crystal & space group & case & functional & remark & result \\
\hline
La5YSb6 & C2/m & (010) slab, 20.4 Å film & r2SCAN meta-GGA & - & mean distance to the nearest neighbour 3.190 Å; distance between the film's outermost nuclei 18.40 Å; shortest distance between two atoms 3.124 Å \\
HfNi2Te3 & C2/m & - & DFT (PBEsol) & without LO-TO splitting & highest zone-center phonon frequency 232 cm⁻¹ \\
AuIn3SnSb & Pmm2 & Sn-site Ga (GaSn), 1 in 4 & r2SCAN meta-GGA & - & substitution energy -0.19 eV \\
Y3Ru2Au & P4/mmm & Cu substituting for Au, 1 in 4 & DFT (PBEsol) & - & density of states within about 0.4 eV of the Fermi level 0.519 states/eV per atom \\